* GaAlPAs(11-20) [P3m1], 5.9 Å film: GW (G0W0 from r2SCAN) calculated Eg (direct) 2.653 eV